1. ZnBeGe₂N₄ (space group I4̄, tetragonal): r²SCAN mean Bader basin volume (Zn) 10.0 Å³, mean Bader basin volume (Be) 1.6 Å³, mean Bader basin volume (Ge) 8.5 Å³, mean Bader basin volume (N) 13.3 Å³